Simulation summary

Sn₃GeSi₂N₈ (R3m, rhombohedral) by r2SCANh → calculated largest energy gap near the Fermi level 2.406 eV, calculated energy gap between occupied and unoccupied states 2.406 eV